DFT results

Q: What does BLYP give for filled skutterudite CeFe4P12?
A: The net moment is 0.0 μB per atom.

Q: What does RPBE give for FeOCl [Pmmn, #59] (remark: it relaxed far from the starting structure; in its own antiferromagnetic order)?
A: The net moment is 0.0 μB per atom.

Task: estimate the r2SCAN result for C15 Laves phase TaV2.
Answer: net moment 0.0 μB per atom

Task: estimate the B3LYP result for layered perovskite Sr2RuO4 [I4/mmm, #139] (remark: in its own antiferromagnetic order).
Answer: net moment 0.0 μB per atom